Calculated properties

1. a-InGaZnO4 obtained at a quenching rate of 270 K ps⁻¹, In atom (bonded to 4 O; 3.71 Å from the defect) at an O vacancy (charge +2; the missing O was bonded to 1 In, 2 Ga and 1 Zn; nearest metals Ga at 2.1 Å, In at 2.2 Å, Ga at 2.3 Å, Zn at 2.4 Å and Ga at 3.6 Å): LAK on r²SCAN geometries (remark: such values missed their lab check, which had only other elements; a learned potential made the glass) ¹¹⁵In NMR quadrupolar coupling parameter C_Q 211 MHz